Calculated properties

According to r²SCAN, Y2Pd5Au5 (C2/m, monoclinic) has an interband contribution to ε2 at 3 eV of 14 and an interband contribution to ε2 at 5 eV of 7.1.
At the r²SCAN+rVV10 level, SrBi (P4/mmm, tetragonal) shows a plasma frequency of 5.23 eV, an rms band velocity at the Fermi level of 8.49 ×10⁵ m/s, a product of electrical resistivity ρ and carrier mean free path λ of 17.9 ×10⁻¹⁶ Ω m², a ħω_p,min of 3.44 eV, a max. plasma freq. of 7.65 eV and a ρ × λ (best axis) of 10.2 ×10⁻¹⁶ Ω m².
At the r²SCAN level, Y4Pt2Ga5 (P2/m, monoclinic) shows a mean Bader basin volume V_Bader of Y of 15.8 Å^3, a mean Bader basin volume V_Bader of Pt of 25.4 Å^3 and a mean Bader basin volume V_Bader of Ga of 24.1 Å^3.
According to r²SCAN, Sc4MnGa3 (R-3m) has a minimum Sc–Ga interatomic distance of 2.83 Å and a minimum Sc–Mn interatomic distance of 2.92 Å.
According to r²SCAN, YCuZnGa2 (I-4m2) has a K0 of 96 GPa.
At the r²SCAN level, MoNiPt6 (P4/mmm, tetragonal) shows a DOS at EF of 0.90 per eV per atom.
According to r²SCAN, Nb3RhIr2 (P4/mmm) has a DOS at EF of 0.78 per eV per atom.
According to r²SCAN, La2Mg2Ag9In (C222, orthorhombic) has an In 5s orbital occupancy per atom of 1.4, a centroid of the occupied In 5s PDOS (EF = 0) of -6.08 eV, an In 5p orbital occupancy per atom of 2.9 and a centroid of the occupied In 5p PDOS (EF = 0) of -2.92 eV.
At the r²SCAN+rVV10 shifted to the HSE06 gap level, RbBiMnSe3 (P21/m, monoclinic) shows a n at 589 nm along the indicatrix axis 26° from the crystallographic c axis of 2.61, a n(589 nm) at 42° from the a axis of 3.01 and a refractive index n along [010] at λ = 589 nm of 3.05.
According to r²SCAN+rVV10, SrPdPtBi2 (P21/m, monoclinic) has a C46 of -3.9 GPa.
At the r²SCAN+SOC level, RbClF6 (R-3, rhombohedral) shows a spin splitting of the valence band of 0.00 meV, a spin-splitting coefficient αVB of 0.00 eV Å, a conduction-band spin splitting of 0.00 meV and a k-linear conduction-band spin-splitting coefficient of 0.00 eV Å.
According to r²SCAN, HfNb2Si2 (P4/mbm, tetragonal) has a C11 of 382 GPa, a C12 of 93.6 GPa, a C13 of 105 GPa, a C33 of 321 GPa, a C44 of 133 GPa and a C66 of 122 GPa.
At the r²SCAN+SOC level, AgMg2InS4 (Cm, monoclinic) shows a spin splitting of the valence band of 5 meV, a spin-splitting coefficient αVB of 0.22 eV Å and a conduction-band spin splitting of 0.00 meV.
According to r²SCAN, CuCrTiSe4 (Imma, orthorhombic) has a net spin moment of 0.00 μB/atom.
At the r²SCAN level, LiPuIr (P4/nmm) shows a Pu spin moment magnitude (with SOC) of 4.25 μ_B and an Ir spin moment magnitude (with SOC) of 0.20 μ_B.
At the r²SCAN level, CaCu5P2 (Immm, orthorhombic) shows a mean Bader charge on calcium atoms of 1.41 e, a mean Bader charge on copper atoms of 0.07 e and a mean Bader charge on phosphorus atoms of -0.89 e.
At the r²SCAN level, Y2Ni3Cu (P63/mmc) shows a C11 of 184 GPa, a C12 of 72.0 GPa, a C13 of 90.3 GPa, a C33 of 193 GPa and a C44 of 36.8 GPa.
At the r²SCAN level, Y4BiN3 (P63/mmc, hexagonal) shows a (ρλ)_max (worst transport axis) of 82.8 ×10⁻¹⁶ Ω m².
According to r²SCAN+rVV10, K2Sm2PaSe6 (C2/m, monoclinic) has an effective mass of holes at 3° to the a-axis of 41 m_e.
At the r²SCAN level, Mg6AuZn2 (P-3m1, trigonal) shows an interband contribution to ε2 at 0.5 eV of 121, an interband contribution to ε2 at 0.75 eV of 84, an interband contribution to ε2 at 1 eV of 80, an interband contribution to ε2 at 1.25 eV of 49, an interband contribution to ε2 at 1.5 eV of 29 and an interband contribution to ε2 at 2 eV of 13.
According to r²SCAN, Rb3NaMo2O8 (P-3m1) has a B/G ratio of 1.77, a speed of sound (longitudinal) of 3.64 km/s, a transverse elastic wave velocity vt of 2.07 km/s, a mean acoustic wave velocity of 2.30 km/s, a Debye temperature TD of 259 K and a κ_min of 0.62 W/mK.
According to r²SCAN+rVV10, TlZnAsSe3 (P21/m, monoclinic) has a band center ε_4s − E_VBM of occupied As states of -9.97 eV, an As 4p orbital occupancy per atom of 2.7, a Se 4p orbital occupancy per atom of 4.6 and a band center ε_4p − E_VBM of occupied Se states of -2.41 eV.
According to r²SCAN, Nb3C2 (P-3m1, trigonal) has a mean Bader basin volume V_Bader of Nb of 14.0 Å^3 and a mean Bader basin volume V_Bader of C of 11.4 Å^3.
At the r²SCAN level, La8MgZn2 (C2/m, monoclinic) shows a plasma frequency of 2.36 eV, an rms band velocity at the Fermi level of 2.71 ×10⁵ m/s, a product of electrical resistivity ρ and carrier mean free path λ of 25.5 ×10⁻¹⁶ Ω m², a ħω_p,min of 2.07 eV, a max. plasma freq. of 2.56 eV and a ρ × λ (best axis) of 21.9 ×10⁻¹⁶ Ω m².